DFT results

At the r2SCAN+rVV10 level, PaUO4Cl2 (P-1) shows a mean atomic volume of 19 Å³/atom.

According to HSEsol, the thallium lutetium selenide TlLuSe2 (R-3m) has a calculated direct gap Eg^dir of 2.34 eV, a crystal density of 8.22 g/cc and an energy above the convex hull of competing phases of -65 meV/atom.

According to r2SCAN+rVV10, the cesium rubidium bromide CsRbBr2 (R-3m) has a magnetic moment of 0.0 μB per atom.

At the r2SCAN+rVV10 level, the hafnium tantalum niobium oxide Hf4TaNb3O18 (P1) shows a magnetic moment of 0.0 μB per atom.

At the DD-RSH-CAM with spin-orbit coupling level, CsPF6 (R-3) shows a calculated bandgap energy of 15.0 eV.

According to an independent-particle absorption spectrum (r2SCAN+rVV10, shifted to HSE06's gap), the barium scandium vanadium oxide Ba2ScVO6 (Fm-3m) (gap: HSE06, wavelength: 589, thickness: 500) has a calculated offset of the absorption edge above Eg of 0.30 eV, a variation of the optical absorption onset with polarisation of 0.00 eV, an optical absorption coefficient α at 589 nm of 0.00 per μm, a photovoltaic efficiency limit for an absorber thickness of 500 nm of 4.6 %, a real refractive index (589 nm) of 2.51 and a birefringence at a wavelength of 589 nm of 0.000.

According to r2SCAN meta-GGA, Ti2FeCu3Al2 intermetallic (Pn-3m) has a magnetic moment of 0.0 μB per atom.

According to r2SCAN meta-GGA, LiLaSnP2 (R-3m) has an enthalpy of formation of -0.9 eV/atom.

At the r2SCAN+U level, ilmenite-type MnSnO3 shows an enthalpy of formation of -2.0 eV/atom.

At the G0W0@r2SCAN level, the sodium lithium tantalum telluride NaLi2TaTe4 (P-42m) shows a calculated difference between the direct and fundamental G0W0 band gaps without excitonic effects of 0.26 eV.

According to r2SCAN+U fit to orders, Monte Carlo, 4H-SrMnO3 (P63/mmc) (transition: Néel) has a Néel temperature from energy mapping of 151 K. In the lab, SrMnO3 (P63/mmc) shows a Néel temperature of 270 K (4H, lower transition, three-dimensional order).

According to r2SCAN meta-GGA, the cobalt chromium selenide CoCr2Se4 (C2/m) has an enthalpy of formation of -0.7 eV/atom.

According to DFT (PBE), RhAl3 intermetallic (Pm-3m) has an enthalpy of formation of -0.5 eV/atom.

At the r2SCAN+U level, Gd2Ge2WSiO12 (P312) (remark: the magnetic order is undecided) shows a maximum on-site magnetic moment of 6.83 Bohr magnetons, a magnetization of 0.77 T and an energy by which FM order is favored over the best competing order of 0.0 meV per magnetic atom.

At the r2SCAN+rVV10 level, the cesium rhodium arsenide CsRh2As2 (I4/mmm) shows a mean atomic volume of 23 Å³/atom.

According to r2SCAN meta-GGA, the cesium lead oxide CsPb3O6 (Cm) has a mean atomic volume of 22 Å³/atom.

According to r2SCAN+U, the barium chromium osmium oxide Ba2CrOsO6 (P-3m1) has a mean atomic volume of 13 Å³/atom.

According to r2SCAN meta-GGA, GdCu3O6 (C2/m) (remark: the magnetic order is undecided) has a maximum on-site magnetic moment of 6.85 Bohr magnetons, a magnetization of 0.62 T and an energy by which FM order is favored over the best competing order of 0.0 meV per magnetic atom.

According to r2SCAN meta-GGA, the magnesium zirconium nitride MgZrN2 (Fd-3m) has an enthalpy of formation of -1.6 eV/atom.

According to r2SCAN+rVV10, Y(OH)2Cl (P21/m) has a mean atomic volume of 12 Å³/atom.

At the r2SCANh level, the potassium lanthanum fluoride KLaF4 (P4/mmm) shows an enthalpy of formation of -4.1 eV/atom.

According to r2SCAN meta-GGA, the thallium tin fluoride Tl2SnF6 (Fm-3m) has a crystal density of 6.52 g/cc, an energy above the convex hull of competing phases of 32 meV/atom and a cohesive energy of the solid of 3.84 eV/atom.

At the r2SCAN+rVV10 level, Rb3Mn2As2Cl (Cmcm) shows a maximum on-site magnetic moment of 4.09 Bohr magnetons, a magnetization of 0.00 T and an energy by which FM order is favored over the best competing order of -344.6 meV per magnetic atom.

According to r2SCAN meta-GGA, the cesium thallium iron fluoride Cs2TlFeF6 (Fm-3m) has a mean atomic volume of 20 Å³/atom.